amorphous SiO$_2$ surface with 4.1 OH groups per nm², band of the antisymmetric Si-O stretch of O bonded to two Si (one mode per cell) at the reacting site before the step O-H* + O-SiMe2(NMe2)* → (O)2SiMe2* + HNMe2 (earlier: SiMe2(NMe2)2 binds at O-H and loses NMe2 as HNMe2), 1.5 nm² cell / DFT-PBEsol (remark: not checked against measurements; one small patch, and a learned potential made the glass) / IR intensity per cell with the field normal to the surface: 210 km/mol